Calculated properties

At the level of a mean-field microkinetic model on rev-vdW-DF2 (worse than guessing on published processes), three-reactant thermal ALD of nickel on the Ni(111) facet, with a Ni(CH2CHCH2)2 dose, then a NH3 dose, then a H2 dose (doses: 10 Pa for 2 s then 100 Pa for 10 s then 100 Pa for 10 s, with 5 s purges) (remark: this model missed its lab check; the model has no sink for the precursor's carbon, so any that stays limits growth; by-products leave only because the model's crowding weakens their binding; unlimited, CVD-like growth from an endless supply of gas, with solid C favoured) shows a net areal density of Ni atoms added per cycle at 300 °C of 3.6 atoms/nm² and a net areal density of Ni atoms added per cycle at 400 °C of 9.5 atoms/nm².